DFT results

Within HSE06 hybrid DFT, a neutral vacancy on the tellurium sublattice (site 1 of 4) in MgCd2SeTe2 (space group P3m1, no. 156) (36-atom host supercell) is found to have a calculated largest eigenvalue gap in the neighborhood of the Fermi level of 1.179 eV and a calculated HOMO-LUMO energy gap ΔEHL of 1.179 eV.
Within r2SCAN+rVV10, the (11-20) surface of Sr6Pt2Au (space group P-31m) (11.1 Å film) is found to have a calculated energy band gap of 0.00 eV.
A (110) film of Co2PtAl3 (about 8 Å thick (on the ordered crystal's own axes)) was studied in HISS, where its mean density of states in a window of roughly ±0.2 eV centred on EF equals 0.292 states/eV per atom, its spin polarisation near the Fermi level equals -1.25 % and its largest local magnetic moment (spin contribution) equals 1.739 μB.
Silicon replacing carbon in antiperovskite Ti3AlC (substitution level 1/8) was studied in DFT-LDA, where its mean density of states in a window of roughly ±0.4 eV centred on EF equals 0.752 states/eV per atom.
Within DFT (PBEsol), Pt2AgSe3 (space group P-3m1) is found to have a bulk modulus of 69 GPa.
Within BEEF-vdW, a film with its surfaces parallel to the (100) planes of Co2Pd2Ni5 (with a thickness of about 10 Å, orientation given in the ordered crystal's own axes) is found to have a net spin moment of 0.86 μB/atom.
Nb2Mn3Pd (space group P6_3/mmc, no. 194) was studied in rVV10, where its mean density of states in a window of roughly ±0.4 eV centred on EF equals 1.002 states/eV per atom.
Within r2SCAN meta-GGA, the (100) surface of Sc2RuZn4 (space group P4/nmm) (6.7 Å film) is found to have a ⟨dNN⟩ of 2.527 angstrom, an extent of the slab's atomic coordinates along the surface normal of 6.026 angstrom and a shortest interatomic distance of 2.487 angstrom.
Within r2SCAN meta-GGA, Hf3MnRu2 (space group P4/mmm, no. 123) is found to have a mean density of states in a window of roughly ±0.4 eV centred on EF of 0.504 states/eV per atom, a spin polarisation near the Fermi level of -35.81 % and a largest local magnetic moment (spin contribution) of 0.464 μB.
Within r2SCAN+D3(BJ), a neutral Ta-on-W antisite (site 3 of 3) in TaW3Se8 (space group Pmm2) (24-atom cell, from the pure elements) is found to have a defect formation enthalpy ΔHf of -0.85 eV.
The (010) face of TiMo8 (space group C2/m, no. 12) (4.4 Å thick layer) was studied in EAM (force field), where its surface energy equals 2.06 J m⁻².
Ba3Sc2O7 (space group I4/mmm, no. 139) was studied in SCAN+rVV10, where its mean density of states in a window of roughly ±0.4 eV centred on EF equals 0.947 states/eV per atom.
Ga substituting for Si (site 5 of 6) in Ti3VSi8 (space group C2) (1 in 24) was studied in r2SCAN+SOC, where its mean density of states in a window of roughly ±0.4 eV centred on EF equals 0.318 states/eV per atom.
Within HSE06 hybrid DFT, Ti12ZnSn3 (space group Im-3m, no. 229) (remark: doubtful: it includes the strain energy of another functional's geometry) is found to have a ΔH_mix relative to Ti3Sn (Pm-3m) and Ti3Zn (Pm-3m) of 7.880 meV atom⁻¹.
Within DFT (PBEsol), Cr3Si-type Ta3Pt is found to have a ΔHf of -0.42 eV per atom.
Within r2SCAN+SOC, Hf2Au2In (space group P4_2/mnm, no. 136) is found to have a mean density of states in a window of roughly ±0.4 eV centred on EF of 0.494 states/eV per atom.